Simulation summary

Task: estimate the r2SCAN+rVV10 shifted to the HSE06 gap result for Rb2KNpS4 [P2/m].
Answer: static index of refraction (electronic only) 2.24, ion-clamped dielectric constant 5.00, index of refraction at 589 nm 3.49, long-wavelength refractive-index anisotropy 0.320, birefringence (λ = 589 nm) 2.615 and direct absorption onset at α = 1 μm⁻¹ 2.03 eV